Compound; Space group; observed; Theory; Result
CsPbBr3; I4/mcm; -; PBE0@PBE; computed energy band gap 2.74 eV
MnS2; Fd-3m; MnS2 (hauserite, Pa-3): formation enthalpy -0.7732 eV/atom (298.15 K); GGA-PBEsol; formation energy -0.58 eV per atom